When Ba3Sr2CdO6 (Pmmm) is calculated with PBE+D3 (remark: doubtful: it includes the strain energy of another functional's geometry), the formation energy referenced to the Pmmm phases of Sr5CdO6 and Ba5CdO6 is 64.34 meV per atom.